{"compound": "4H-silicon carbide", "space_group": "P6₃mc", "system": "V_{Si}, 4H polytype, charge -2, spin 1, on the quasi-cubic site of Si, about Cs symmetry, nucleus: Si with 4 C at 1.83 to 1.90 Å, 1.83 Å from the atom with the most spin", "method": "DFT-HSE06", "remark": "not fully relaxed; the isotropic part lacks core polarization", "²⁹Si Fermi contact term [MHz]": 15.0, "²⁹Si anisotropic hyperfine parameter b (with A∥ = a + 2b) [MHz]": 0.30}
{"compound": "diamond cubic silicon", "space_group": "Fd3̄m", "system": "Au_{Si}, charge +1, spin 1, about Cs symmetry, nucleus: Si with 4 Si at 2.35 to 2.36 Å, 5.95 Å from the atom with the most spin, mean of 2 alike", "method": "DD-PBE0 on HSE06 geometries", "remark": "the ground state is unsure; the isotropic part lacks core polarization", "²⁹Si Fermi contact term [MHz]": -7.21, "²⁹Si anisotropic hyperfine parameter b (with A∥ = a + 2b) [MHz]": -1.99}
{"compound": "beta-silicon nitride", "system": "Si_{N}–Oᵢ, charge 0, spin 1/2, on the N site with 3 Si at a mean 1.74 Å, about C1 symmetry, nucleus: Si with 3 N at 1.75 to 1.78 Å and 1 Si at 2.27 Å, 2.27 Å from the atom with the most spin", "method": "r2SCAN on HSE06 geometries", "remark": "this charge is never the stable one; the isotropic part lacks core polarization", "²⁹Si Fermi contact term [MHz]": 22.1, "²⁹Si anisotropic hyperfine parameter b (with A∥ = a + 2b) [MHz]": 2.40}
{"compound": "zinc-blende SiGe", "space_group": "F-43m", "system": "vacancy of Ge next to interstitial F, an ordered alloy, charge -1, spin 1, about Cs symmetry, nucleus: Si with 1 F at 1.63 Å and 3 Si at 2.34 Å, part of the defect, 4.12 Å from the atom with the most spin", "method": "DFT-HSE06", "remark": "the isotropic part lacks core polarization", "²⁹Si Fermi contact term [MHz]": -0.43, "²⁹Si anisotropic hyperfine parameter b (with A∥ = a + 2b) [MHz]": 0.23}
{"compound": "α-quartz silica", "space_group": "P3₂21", "system": "Sc_{Si}, charge +1, spin 1, about C1 symmetry, nucleus: Si with 4 O at 1.61 to 1.66 Å, 1.66 Å from the atom with the most spin", "method": "DD-PBE0 on HSE06 geometries", "remark": "a lower, rearranged state exists; the isotropic part lacks core polarization", "²⁹Si Fermi contact term [MHz]": 20.2, "²⁹Si anisotropic hyperfine parameter b (with A∥ = a + 2b) [MHz]": 0.53}